First-principles data

According to r²SCAN, green phase BaTm<sub>2</sub>CuO<sub>5</sub> has a first-neighbor distance r(Cu–O) of 1.97 angstrom, a first-neighbor distance r(Tm–O) of 2.23 angstrom and a first-neighbor distance r(Ba–O) of 2.61 angstrom.